Tl$_{2}$CdSnSe$_{4}$ (I$\bar{4}$2m, tetragonal) / r²SCAN+rVV10 (remark: without LO-TO splitting) / ω$_{max}$(Γ) 241 cm^-1
Zn$_{3}$BeSe$_{4}$ (P$\bar{4}$3m, cubic) / r²SCAN+rVV10 (remark: without LO-TO splitting) / ω$_{max}$(Γ) 455 cm^-1